When the band of the Al-O stretch of OH bonded to Al (mixed with the motion of the slab's own bonds; one mode per cell) at the reacting site before the step O-H* + SiMe3(NMe2) → O-SiMe3* + HNMe2 on amorphous Al2O3 surface carrying 7.2 × 10¹⁴ OH/cm² (1.1 nm² cell) is calculated with r2SCAN+rVV10 (remark: one small patch, and a learned potential made the glass), the bond length averaged over the stretching bonds is 1.716 angstrom, the interatomic force constant along the bond axis, from the Cartesian Hessian is 21.6 eV/Å² and the contribution of the assigned motion to the band is 75 %. When the band of the Ru-N stretch of NH bonded to C and Ru (one mode per cell) at the reacting site after the step aniline → NHPh* + H* (aniline dissociates at a bond to H) on adsorbate-free Ru(0001) (1.0 nm² cell) is calculated with rev-vdW-DF2 (remark: the product may have lower forms), the bond length averaged over the stretching bonds is 2.123 angstrom. When the band of the Si-Cl stretch of Cl bonded to Si (one mode per cell) at the reacting site before the step H(g) + Cl* → HCl(g) (at a surface Si atom) on Cl-covered Si(110) surface (1.3 nm² cell) is calculated with DFT (PBEsol), the bond length averaged over the stretching bonds is 2.053 angstrom. When the band of the symmetric N-C stretch of CH3 bonded to N (mixed with the rock of CH3 bonded to N; 3 modes per cell) at the reacting site after the step N-H* + Hf(NMe2)4 → N-Hf(NMe2)3* + HNMe2 on AlN(10-10) surface with each top-layer Al capped by one NH2 and each top-layer N by one H (0.9 nm² cell) is calculated with DFT (PBEsol) (remark: the product may have lower forms), the bond length averaged over the stretching bonds is 1.444 angstrom. We ran rev-vdW-DF2 on the band of the O-H stretch of weakly hydrogen-bonded OH bonded to Ga (5 modes per cell) on GaN(0001) with Ga on-top site coverages θ(OH) = 0.75 and θ(H2O) = 0.25 (1.0 nm² cell) (remark: the slab has an unscreened polarization field) and found that its bond length averaged over the stretching bonds is 0.981 angstrom. We ran DFT (PBEsol) on the band of the Si-N stretch of NH2 bonded to Si (mixed with the motion of the slab's own bonds; one mode per cell) at the reacting site after the step N-H* + Hf(NEtMe)4 → N-Hf(NEtMe)3* + HNEtMe on β-Si3N4(0001) surface terminated with 6.0 NH2 and 6.0 NH per nm² (1.5 nm² cell) (remark: the product may have lower forms) and found that its bond length averaged over the stretching bonds is 1.716 angstrom. We ran DFT (PBEsol) on the band of the O-H stretch of hydrogen-bonded OH bonded to Si (the higher in wavenumber of 2 such; one mode per cell) at the reacting site after the step O-H* + HfCp(NMe2)3 → O-Hf(C5H5)(NMe2)2* + HNMe2 on OH-terminated α-cristobalite SiO2(101) with 4.9 single Si-OH groups per nm² (1.6 nm² cell) (remark: the product may have lower forms) and found that its bond length averaged over the stretching bonds is 1.005 angstrom. When the band of the symmetric Si-C stretch of CH3 bonded to Si (one mode per cell) at the reacting site after the step O-H* + SiMe3(NMe2) → O-SiMe3* + HNMe2 on Ge(100)-(2×1) with coadsorbed OH and H (one pair per dimer, all OH along one edge of the dimer row) (1.3 nm² cell) is calculated with DFT (PBEsol) (remark: the product may have lower forms), the bond length averaged over the stretching bonds is 1.868 angstrom. When the band of the symmetric C-H stretch of CH3 bonded to Si (the lower in wavenumber of 2 such; one mode per cell) at the reacting site after the step O-H* + SiMe2(NMe2)2 → O-SiMe2(NMe2)* + HNMe2 on hydroxylated m-HfO2(-111) surface (OH coverage: 2.3 nm⁻² terminal, 2.3 nm⁻² bridging) (1.3 nm² cell) is calculated with rev-vdW-DF2 (remark: the product may have lower forms), the bond length averaged over the stretching bonds is 1.107 angstrom. When the band of the Mo-O stretch of O bonded to Mo (one mode per cell) at the reacting site after the step MoOCl4 → MoOCl3* + Cl* on adsorbate-free Al(111) (1.1 nm² cell) is calculated with r2SCAN+rVV10 (remark: the product may have lower forms), the bond length averaged over the stretching bonds is 1.669 angstrom and the interatomic force constant along the bond axis, from the Cartesian Hessian is 46.7 eV/Å². When the band of the antisymmetric Hf-Cl stretch of Cl bonded to Hf (mixed with the skeletal bend at In bonded to six O; the higher in wavenumber of 2 such; one mode per cell) at the reacting site after the step O-H* + HfCl4 → O-HfCl3* + HCl on hydroxylated bixbyite In2O3(111) surface with 3.4 bridging OH/nm² (1.8 nm² cell) is calculated with rev-vdW-DF2 (remark: the product may have lower forms), the bond length averaged over the stretching bonds is 2.359 angstrom.